Calculated properties

## CaC2-type BaO₂(100), 3.8-Å-thick slab
DFT-HSE06 results
electron affinity (EA): 1.21 eV

## SnBi₄S₇ [P3̄m1], P on the S site (PS) (site 2 of 4), site fraction 1/21
r2SCAN+rVV10 results
net spin magnetic moment per cell: 1 Bohr magnetons
maximum local spin moment: 0.183 Bohr magnetons

## Ta6CrRu [I4/mmm], Fe substituting for Ru, 1 in 4
DFT-r2SCAN results
substitution energy E_sub: 1.49 eV

## Mg2SnGe2O8 [C2/m]
DFT-HSE06 results
harmonic average of the effective mass of holes over crystal directions: 2.734 m₀

## Rb₃CrH₆(110) [Fm3̄m], 6.2-Å-thick slab
DFT-HSE06 results
electron affinity (EA): 1.20 eV

## La2GeI2, Se substituting for I in a sheet, 1 in 14
DFT (LDA) results
remark: doubtful: it includes the strain energy of another functional's geometry
substitution energy E_sub: 0.99 eV

## Rb₂Sn₂O₃ [R3̄m]
PBE0@PBE results
calculated maximum gap around the Fermi energy: 2.416 eV
calculated ε(lowest unoccupied) − ε(highest occupied): 2.416 eV

## TiGeN2O [Cc]
DFT-r2SCAN results
harmonic average of the effective mass of holes over crystal directions: 1.929 m₀

## Cs₂SrMnBr₆ [P3̄m1]
HISS results
net spin moment: 0.50 μB per atom

## MgSn3O4, sheet
HSEsol results
remark: doubtful
IP: 3.76 eV

## Ba₂IrO₄ [I4/mmm], Br on the O site (BrO) (next to 1 Ir), site fraction 1/20
DFT (LDA) results
density of states within about 0.4 eV of the Fermi energy: 0.461 states/eV per atom

## HfGeSi2O8 [Immm], neutral Si vacancy, 48-atom cell
DFT-PBEsol results
remark: doubtful: the moment doesn't fit the electron count, so bands are partly filled on this k-mesh
net spin magnetic moment per cell: 2.571 Bohr magnetons
maximum local spin moment: 0.524 Bohr magnetons